Computed values

Within DFT-r2SCAN, BaSrSb4 (space group Pm) (1 + 1 superlattice) is found to have a volume of 34.5 Å³/atom.